According to HSE06 hybrid DFT, trigonal Nb3Se2Te4 [P3m1] has a density of states within about 0.2 eV of the Fermi level of 0.819 states/eV per atom.

At the AM05 level, Zn3GeN [Pm-3m] shows a density of states within about 0.2 eV of the Fermi level of 0.427 states/eV per atom.

According to DFT (PBEsol), LaGe2 [I41/amd] (on the lattice of LaSi2) has a density of states within about 0.2 eV of the Fermi level of 0.472 states/eV per atom.

At the HSE06 hybrid DFT level, Mn4Pd3Fe [P4/mmm] shows a density of states within about 0.2 eV of the Fermi level of 0.298 states/eV per atom, a spin polarisation near the Fermi level of -23.33 % and a largest spin moment on one atom of 4.427 μB.